Calculated properties

crystal  symmetry  case  functional  remark  result
monoclinic Mg3In2SnO8  Cm  neutral oxygen vacancy (VO) (site 5 of 8), supercell of 28 atoms  HISS  -  theoretical energy separation between the highest filled and lowest empty states 1.519 eV
tetragonal Cr4Ga  I4/m  -  mBEEF  doubtful: the average over energy may be far from the value at the Fermi level itself, and can even change the other way  N(E) within ~0.4 eV of E_F 0.644 states/eV per atom